DFT results

Calculations on a surface Ni atom (bonded to 4 Si, and to Cl of the adsorbate; 0.1 Å above the adsorbate-free surface's top heavy atom) beside intact adsorbed WCl5 on pristine NiSi(010) in the Pnma setting with b as the smallest lattice parameter (coverage 0.89 per nm²) with RPBE ΔSCF on r2SCAN+rVV10 geometries (remark: its lab check passed, but had no case like this; the thin slab distorts; the surface is metastable, as it has a lower form; at best metastable, as a reacted form is lower) yield a Ni 2p3/2 chemical shift referenced to the substrate's own Ni 2p3/2 line of -0.87 eV.